{"compound": "cubic Ir₇Cd", "space_group": "Fm3̄m", "method": "PBEsol", "softest optical mode frequency at q = 0 (negative if unstable) [cm⁻¹]": 69.39}
{"compound": "Ta8Nb2VMo", "space_group": "I4/mmm", "method": "SevenNet-0 (machine-learned potential)", "softest optical mode frequency at q = 0 (negative if unstable) [cm⁻¹]": 49.29}
{"compound": "trigonal HfZr₃Ti₃Tl", "space_group": "P3m1", "method": "PET-OMAD-S (machine-learned potential)", "softest optical mode frequency at q = 0 (negative if unstable) [cm⁻¹]": 49.21}
{"compound": "tetragonal Ta₂Ag₃", "space_group": "I4/mmm", "method": "PBEsol", "softest optical mode frequency at q = 0 (negative if unstable) [cm⁻¹]": 68.18}